Simulation summary

At the PBEsol level, LiCa2Ge3 (Pnnm) shows a shear modulus G of 34 GPa and a Young's modulus of 82 GPa.
At the RPBE level, the ScPt₅Ga₂ (001) surface (I4/mmm, no. 139) shows a DFT-RPBE adsorption energy E_ad of molecularly adsorbed H₂O of -0.21 eV.
According to r2SCAN, LiMgScNb₆O₁₁ (P2₁/m, no. 11) has a shear modulus G of 90 GPa and a Young's modulus of 230 GPa.
At the r2SCAN+rVV10 level, K₇Hg₄TlTe₄ (P4̄3m, no. 215) shows a total magnetic moment per atom of 0.00 Bohr magnetons per atom.
According to r2SCAN, Sr₆MgFe₂WO₁₄ (P4/n, no. 85) has a mass density of 5.78 g cm⁻³, a ΔE vs. competing phases of 22 meV atom⁻¹, an atomization energy per atom of 5.61 eV/atom and a total DOS at the Fermi energy of 0.07 per eV per atom.
At the HSE06 level, Cd₄Ta₂O₉ (P2₁/c, no. 14) shows a calculated energy gap of 3.82 eV.
According to HSE06, ZrAs2O5 (P-1) has a calculated smallest valence-to-conduction band separation at the same k-point of 4.71 eV and a calculated band gap including spin-orbit coupling of 4.53 eV.
According to r2SCAN, Cu₄Au₄Te (P4/nmm, no. 129) has a formation enthalpy of 0.00 eV/atom.